a parallel bilayer of BN in Ab Ab stacking, at -1% biaxial strain, sites lettered from the bottom, anions in capitals by HSE06-D3(BJ) on r²SCAN+rVV10 geometries (remark: not checked against measurements; sensitive to the layer spacing, which this method didn't relax) -> energy relative to Ab Bc stacking 21.62 meV per unit cell